{"formula": "CsCl-type InRh", "case": "(110) surface", "xc": "learned potential, on a structure that it relaxed and DFT didn't", "adsorption energy of CO by a learned potential, on a structure that it relaxed and DFT didn't [eV]": -1.57}
{"formula": "rhombohedral In2Ni3S2", "sg": "No. 166", "case": "(0001) surface", "xc": "learned potential, on a structure that it relaxed and DFT didn't", "adsorption energy of CO by a learned potential, on a structure that it relaxed and DFT didn't [eV]": -0.55}